When Ge on Si's site in 3C-SiC in F-43m (neutral, 1e20 defects/cm³) is calculated with PBEsol (partly with r2SCAN force constants) + T-matrix and Boltzmann transport (remark: the same calculation in r2SCAN missed its lab check), the mean defect-induced phonon scattering rate at 2 THz is 0.24 ns⁻¹, the mean defect-induced phonon scattering rate at 3 THz is 1.7 ns⁻¹, the mean defect-induced phonon scattering rate at 4 THz is 9.5 ns⁻¹, the mean defect-induced phonon scattering rate at 6 THz is 210 ns⁻¹, the mean defect-induced phonon scattering rate at 8 THz is 89 ns⁻¹ and the mean defect-induced phonon scattering rate at 12 THz is 50 ns⁻¹.